Computed values

the reaction Mo(HN(CH3)2)(N(CH3)2)N* → Mo(N(CH3)2)N* + HN(CH3)2* on Mo/N-terminated β-Mo2N(001) by harmonic transition-state theory on RPBE//rev-vdW-DF2 → log10(k<sub>f</sub>/s⁻¹) at 200 °C 3.7, log10(k<sub>f</sub>/s⁻¹) at 300 °C 5.4, log10(k<sub>f</sub>/s⁻¹) at 400 °C 6.7, log10 of the reverse reaction rate per site in s⁻¹ at unit coverages and 300 °C 3.9
polar orthorhombic (space group No. 29) HfO<sub>2</sub> co-substituted with Al (12.5% of cation sites) and Ge (6.25% of cation sites) plus compensating O-site vacancies (3.12% of O sites), cell and ions relaxed to zero stress, single Hf<sub>26</sub>Al<sub>4</sub>Ge<sub>2</sub>O<sub>62</sub> SQS cell by DFT-LDA (remark: the polar phase is strongly distorted) → mean static dielectric constant at fixed strain 23.9, static dielectric constant along the long a axis at fixed strain 20.5, ε<sub>b</sub> at fixed strain (static) 26.2, static dielectric constant along the polar c axis at fixed strain 24.9
the gas-phase dissociation Ta(OH) → Ta + OH by ωB97M-V//ωB97X-D3(BJ) (remark: not checked against measurements; includes a large, rough spin-orbit shift; an atom's spin-orbit lowering may be too small) → BDE(0 K) 4.68 eV
amorphous SiO<sub>2</sub> with a surface OH density of 4.1 nm⁻², band of the Si-O stretch of OH bonded to Si (mixed with the bend of OH bonded to Si; the higher in wavenumber of 2 such; one mode per cell) at the reacting site after the step O-H* + SiMe3Cl → O-SiMe3* + HCl, supercell cross-section 1.5 nm² by GGA-PBEsol (remark: not checked against measurements; one small patch, and a learned potential made the glass; the product may have lower forms; rough, from few k-points) → infrared intensity per cell, sum of the two in-plane polarizations 58 km/mol